First-principles data

- AlZnAsSe in P3m1: HSE06 with spin-orbit coupling where it matters, over all directions CBM effective mass 0.16 m₀
- TiMg4N4 in P-1: r2SCAN, without spin-orbit coupling, over all directions CBM effective mass 0.49 m₀
- LiZnInAsP in P3m1: HSE06 with spin-orbit coupling where it matters CBM effective mass 0.13 m₀
- thallium bismuth diselenide in R-3m: HSE06 with spin-orbit coupling where it matters CBM effective mass 0.14 m₀
- Mg2ZnAs2 in Fdd2, carriers: both: HSE06 with spin-orbit coupling where it matters, over all directions CBM effective mass 0.31 m₀
- CdPtTe2Cl2 in P-3m1: HSE06 with spin-orbit coupling where it matters CBM effective mass 0.58 m₀
- Sn3TiO8 in Pc, carriers: electrons: HSE06 with spin-orbit coupling where it matters, over all directions CBM effective mass 0.44 m₀
- Cd3Te2S in Cmc2_1: HSE06 with spin-orbit coupling where it matters, over all directions CBM effective mass 0.12 m₀
- InMg2AgTe4 in I-42m: HSE06 with spin-orbit coupling where it matters, over all directions CBM effective mass 0.17 m₀
- Cd2GaF7 in P21/c: HSE06 with spin-orbit coupling where it matters, over all directions CBM effective mass 0.43 m₀
- carborundum in Pnnm: r2SCAN, without spin-orbit coupling, over all directions CBM effective mass 0.37 m₀ [observed: SiC (phase not stated): electron mass = 0.6 m_e]
- In3AsS3 in Cm: HSE06 with spin-orbit coupling where it matters, over all directions CBM effective mass 0.16 m₀
- Tl2SrTe2 in P-3m1: HSE06 with spin-orbit coupling where it matters, over all directions CBM effective mass 0.41 m₀
- Pd5P8S2 in P2_1/c, carriers: electrons: HSE06 with spin-orbit coupling where it matters CBM effective mass 0.54 m₀
- Mg3(SeO4)2F2 in P21/c: DFT (r2SCAN) CBM effective mass 0.59 m₀
- ordered Ga0.5Al0.5GeSi2Te in R3m: HSE06 with spin-orbit coupling where it matters, over all directions CBM effective mass 0.38 m₀